{"formula": "3C-GaP", "case": "Mg_{Ga}–V_{P} center, charge -3, spin 1/2, about Cs symmetry, nucleus: P with 4 Ga at 2.35 to 2.51 Å, 2.51 Å from the atom with the most spin, mean of 2 alike", "xc": "PBEsol on HSE06 geometries", "remark": "the isotropic part lacks core polarization; in a test radical the isotropic part was over 25% off the all-electron value", "isotropic ³¹P hyperfine coupling constant [MHz]": 224, "b(³¹P) (A∥ = a + 2b) [MHz]": 21.6}